hexagonal GaN, Mg–Mn defect pair (Mg_Ga–Mn_Ga), charge 0, spin 3/2, about Cs symmetry, nucleus: Ga with 4 N at 1.94 to 1.98 Å, 3.17 Å from the atom with the most spin, mean of 2 alike by r²SCAN on HSE06 geometries (remark: the isotropic part lacks core polarization; in a test radical the isotropic part was over 25% off the all-electron value) -> ⁶⁹Ga isotropic hyperfine coupling 14.1 MHz, ⁶⁹Ga anisotropic hyperfine parameter b (A∥ = a + 2b) 0.74 MHz
monoclinic Ga2O3, Be–Ti defect pair (Be_Ga–Ti_Ga), charge +1, spin 1/2, on the Ga site with 4 O at a mean 1.84 Å and the Ga site with 6 O at a mean 2.00 Å, about Cs symmetry, nucleus: Ga with 6 O at 1.94 to 2.10 Å, 4.18 Å from the atom with the most spin, mean of 2 alike by r²SCAN on HSE06 geometries (remark: the isotropic part lacks core polarization; in a test radical the isotropic part was over 25% off the all-electron value) -> ⁶⁹Ga isotropic hyperfine coupling -6.28 MHz, ⁶⁹Ga anisotropic hyperfine parameter b (A∥ = a + 2b) 0.19 MHz
zinc-blende GaP, W dopant on a Ga site (W_Ga), charge +1, spin 1, about Td symmetry, nucleus: Ga with 4 P at 2.35 to 2.40 Å, 3.89 Å from the atom with the most spin, mean of 12 alike by HSE06 hybrid DFT (remark: the isotropic part lacks core polarization) -> ⁶⁹Ga isotropic hyperfine coupling 56.7 MHz, ⁶⁹Ga anisotropic hyperfine parameter b (A∥ = a + 2b) 3.75 MHz
theta-Al2O3 [C2/m], Ga on Al's site next to a vacancy of O, charge -1, spin 1/2, on the Al site with 4 O at a mean 1.77 Å and the O site with 3 Al at a mean 1.79 Å, about C1 symmetry, nucleus: Ga with 3 O at 1.91 to 1.99 Å and 1 Al at 2.42 Å, part of the defect, 3.11 Å from the atom with the most spin by DD-PBE0 on HSE06 geometries (remark: the isotropic part lacks core polarization) -> ⁶⁹Ga isotropic hyperfine coupling 1937 MHz, ⁶⁹Ga anisotropic hyperfine parameter b (A∥ = a + 2b) 43.2 MHz